Computed values

## α-Al2O3 in R-3c, C on O's site next to a vacancy of O, net spin 0 μB at charge 0 and 1 μB at charge -1
HSE06 results
remark: a lower electronic state was found; such values missed their lab check
E_rel (q = 0, from the q = -1 geometry): 1.37 eV
mean number of phonons emitted (Huang–Rhys factor) on relaxing in charge state 0 from the charge -1 geometry: 25
ħΩ (charge 0, 0/-1 configuration coordinate): 46 meV
E_rel (q = -1, from the q = 0 geometry): 1.43 eV
mean number of phonons emitted (Huang–Rhys factor) on relaxing in charge state -1 from the charge 0 geometry: 27
ħΩ (charge -1, 0/-1 configuration coordinate): 45 meV